formula & space group & system & method & remark & formation energy with the Fermi level at midgap [eV] \\
\hline
monoclinic ordered Sc$_{0.125}$Ga$_{0.875}$N & Cm & Ga-on-N antisite defect, 2a site (0.69, 0, 0.0), most favorable growth conditions for the defect & r2SCAN with HSE06 band edges & further charges may be stable & 4.61 \\
orthorhombic Ca$_{3}$InP$_{3}$ & Pnma & Ca-site vacancy, Wyckoff 4c, x = 0.27, y = 0.25, z = 0.29, in the chemical potential limit that most favors the defect & r2SCAN with HSE06 band edges & further charges may be stable & 1.52 \\